DFT results

HSE06 predicts that the nickel zinc germanide NiZnGe (P4/nmm, No. 129) (remark: doubtful: it includes the strain energy of another functional's geometry) has a ΔE<sub>f</sub> of -0.2 eV atom⁻¹.